BaSrAuSi3 in Fmmm, (010) surface; r²SCAN; γ_surf 1.01 J m⁻²
V5Si3 in I4/mcm, (112) surface; r²SCAN; γ_surf 2.59 J m⁻²